{"formula": "Pu", "sg": "Fddd", "xc": "optB86b-vdW", "mean density of states in a window of roughly ±0.2 eV centred on EF [states/eV per atom]": 2.091, "avg. Fermi velocity vF [10⁵ m/s]": 2.467}
{"formula": "Cu₄Zn₃Al₂", "sg": "P-3m1", "xc": "SOGGA", "mean density of states in a window of roughly ±0.2 eV centred on EF [states/eV per atom]": 0.171}
{"formula": "V₃B₂", "sg": "P4/mbm", "xc": "PBEsol", "mean density of states in a window of roughly ±0.2 eV centred on EF [states/eV per atom]": 0.365}
{"formula": "Ti₂Cr₂C₃ (001)", "sg": "C2/m", "case": "4.8 Å thick layer", "xc": "HSE06", "mean density of states in a window of roughly ±0.2 eV centred on EF [states/eV per atom]": 0.358}
{"formula": "Y₂GaTe (11-20)", "sg": "R-3m", "case": "10.1 Å thick layer", "xc": "PBEsol", "mean density of states in a window of roughly ±0.2 eV centred on EF [states/eV per atom]": 0.618}
{"formula": "Pt₂NiSi₄ (10-11)", "sg": "R-3m", "case": "9.7 Å thick layer", "xc": "r2SCAN+rVV10", "mean density of states in a window of roughly ±0.2 eV centred on EF [states/eV per atom]": 0.376}
{"formula": "Co₂NiAl₅ (100)", "sg": "I4mm", "case": "7.9 Å thick layer", "xc": "HSE12", "mean density of states in a window of roughly ±0.2 eV centred on EF [states/eV per atom]": 0.266}
{"formula": "VW₂Ge₃Si₃ (110)", "sg": "I4mm", "case": "9.1 Å thick layer", "xc": "HSE06", "mean density of states in a window of roughly ±0.2 eV centred on EF [states/eV per atom]": 0.425}
{"formula": "ordered Sr₀.₅Ca₀.₅NbO₃ (100)", "sg": "I-42m", "case": "5.6 Å thick layer", "xc": "r2SCAN", "mean density of states in a window of roughly ±0.2 eV centred on EF [states/eV per atom]": 0.557}
{"formula": "ZrTiSn", "sg": "P-62m", "case": "(10-10) surface, 6.4 Å film", "xc": "HSE06", "mean density of states in a window of roughly ±0.2 eV centred on EF [states/eV per atom]": 1.079}
{"formula": "CaRh₂GaGe", "sg": "P4/nmm", "xc": "r2SCAN-L", "mean density of states in a window of roughly ±0.2 eV centred on EF [states/eV per atom]": 0.401}
{"formula": "RuCoCu₂Al₅ (010)", "sg": "Imm2", "case": "18.5 Å thick layer", "xc": "r2SCAN", "mean density of states in a window of roughly ±0.2 eV centred on EF [states/eV per atom]": 0.489, "spin polarization P close to the Fermi level [%]": -10.39, "highest spin magnetic moment among all atomic sites [Bohr magnetons]": 1.808}
{"formula": "V₅Ni (010)", "sg": "Cmmm", "case": "18.1 Å thick layer", "xc": "PBEsol", "mean density of states in a window of roughly ±0.2 eV centred on EF [states/eV per atom]": 1.372}
{"formula": "Fe4ZnGa", "sg": "C2/m", "case": "(100) surface, 10.5 Å film", "xc": "r2SCAN", "mean density of states in a window of roughly ±0.2 eV centred on EF [states/eV per atom]": 0.451, "spin polarization P close to the Fermi level [%]": -21.43, "highest spin magnetic moment among all atomic sites [Bohr magnetons]": 2.979}
{"formula": "CaPd2Zn2", "sg": "I4/mmm", "case": "(100) surface, 6.1 Å film", "xc": "PBEsol", "remark": "doubtful", "mean density of states in a window of roughly ±0.2 eV centred on EF [states/eV per atom]": 0.385}
{"formula": "HfTiV2N4", "sg": "R3m", "xc": "PBEsol", "mean density of states in a window of roughly ±0.2 eV centred on EF [states/eV per atom]": 0.570, "arithmetic mean of the Voigt and Reuss shear moduli [GPa]": 172.6, "isotropic Young's modulus in the Voigt–Reuss–Hill (VRH) scheme [GPa]": 435.4, "elastic constant C11 [GPa]": 513.7, "elastic constant C12 [GPa]": 171.1, "elastic constant C13 [GPa]": 218.7}
{"formula": "NbMoSe₄", "sg": "C2/m", "case": "two-dimensional crystal, 1 monolayer", "xc": "r2SCAN", "mean density of states in a window of roughly ±0.2 eV centred on EF [states/eV per atom]": 0.549}
{"formula": "ScZr4Cu", "sg": "P4/mmm", "case": "(101) surface, 12.3 Å film", "xc": "PBEsol", "mean density of states in a window of roughly ±0.2 eV centred on EF [states/eV per atom]": 1.200}
{"formula": "Mo₂Zn", "case": "thin film exposing the (10-10) face, ~12 Å thick ({211} of the parent cubic lattice), outermost Mo replaced by W", "xc": "HSE06", "mean density of states in a window of roughly ±0.2 eV centred on EF [states/eV per atom]": 0.570}
{"formula": "Nb₃Ru₄Cu (100)", "sg": "I4/mmm", "case": "11.0 Å thick layer", "xc": "N12", "mean density of states in a window of roughly ±0.2 eV centred on EF [states/eV per atom]": 0.648}
{"formula": "Ir₆CoGa₅ (001)", "sg": "Immm", "case": "6.4 Å thick layer", "xc": "PBEsol", "remark": "doubtful", "mean density of states in a window of roughly ±0.2 eV centred on EF [states/eV per atom]": 0.986, "highest spin magnetic moment among all atomic sites [Bohr magnetons]": 0.193}
{"formula": "NbIr₂Cu", "case": "thin film exposing the (100) face, t_film ≈ 8 Å, surface ∥ parent {110}_tet, Ag replacing the outermost Cu", "xc": "WC", "mean density of states in a window of roughly ±0.2 eV centred on EF [states/eV per atom]": 0.832}
{"formula": "CoNi₃Cu₂ (100)", "sg": "Pmn2₁", "case": "3.7 Å thick layer", "xc": "r2SCAN", "mean density of states in a window of roughly ±0.2 eV centred on EF [states/eV per atom]": 0.773, "highest spin magnetic moment among all atomic sites [Bohr magnetons]": 2.148}
{"formula": "Ir₄RhAl₅ (110)", "sg": "P4/mmm", "case": "8.5 Å thick layer", "xc": "rMS-RPBEl", "mean density of states in a window of roughly ±0.2 eV centred on EF [states/eV per atom]": 0.404}
{"formula": "CrGa₂Sb₂ (010)", "sg": "Ibam", "case": "5.8 Å thick layer", "xc": "LDA", "mean density of states in a window of roughly ±0.2 eV centred on EF [states/eV per atom]": 0.213, "highest spin magnetic moment among all atomic sites [Bohr magnetons]": 2.055}
{"formula": "V4N3", "case": "(100) film, about 8 Å thick, with Nb for the outermost V", "xc": "HSE06", "mean density of states in a window of roughly ±0.2 eV centred on EF [states/eV per atom]": 0.443}
{"formula": "HfTi₂C₂N (11-20)", "sg": "P3m1", "case": "9.3 Å thick layer", "xc": "HSE03+SOC", "mean density of states in a window of roughly ±0.2 eV centred on EF [states/eV per atom]": 0.279}
{"formula": "Ni₂ZrGe₂ (100)", "sg": "I4/mmm", "case": "3.8 Å thick layer", "xc": "r2SCAN", "mean density of states in a window of roughly ±0.2 eV centred on EF [states/eV per atom]": 0.686}
{"formula": "Ca₂CuGe₂", "sg": "C2/m", "xc": "HSE06", "mean density of states in a window of roughly ±0.2 eV centred on EF [states/eV per atom]": 0.266}
{"formula": "MoNi₂Zn", "case": "thin film exposing the (110) face, ca. 7 Å thick, outermost molybdenum exchanged for titanium", "xc": "r2SCAN", "mean density of states in a window of roughly ±0.2 eV centred on EF [states/eV per atom]": 0.772}
{"formula": "MgAg₃In₃", "case": "thin film exposing the (0001) face, ca. 11 Å thick, in the ordered crystal's own setting", "xc": "TM", "remark": "doubtful", "mean density of states in a window of roughly ±0.2 eV centred on EF [states/eV per atom]": 0.370}
{"formula": "Ru₂IrO₆ (10-11)", "sg": "P-3m1", "case": "11.2 Å thick layer", "xc": "PBEsol", "mean density of states in a window of roughly ±0.2 eV centred on EF [states/eV per atom]": 0.369}